First-principles data

ordered Mo0.5W0.5TiO4 (Cm, monoclinic) by r²SCAN → volume 12 Å³/atom
ordered In0.25Ga0.5Al0.25P (Amm2, orthorhombic), -3% biaxial strain in the (100) plane, other dimensions held by GGA-PBEsol (remark: doubtful) → mean electronic relative permittivity 9.946, long-wavelength refractive index (mean over directions) 3.154
InGaSe2, sheet by LDA (remark: doubtful) → ionization energy 6.0 eV
Ru3Co4Ni (Amm2, orthorhombic), on the lattice of Fe3Co4Ni by revPBE → density of states within about 0.2 eV of the Fermi level 1.213 states/eV per atom, spin polarisation near the Fermi level -1.60 %, largest spin moment on one atom 1.228 μB